First-principles data

- double perovskite La2MgGeO6, at p = 10 GPa: PBEsol lowest optical phonon at the zone centre (negative if imaginary) 31.71 cm⁻¹
- Be4Si3CN8 in C2, no. 5: AM05 calculated smallest direct gap 3.508 eV